Computed values

crystal; symmetry; case; method; remark; substitutional energy [eV]
HgPo; P3121; Al substituting for Hg, 1 in 12; DFT-r2SCAN; doubtful; 0.08
Pb6SnTe7; R-3; Cl substituting for Te (next to 5 Pb and 1 Sn), 1 in 14; DFT-HSE06; doubtful: it includes the strain energy of another functional's geometry; -0.04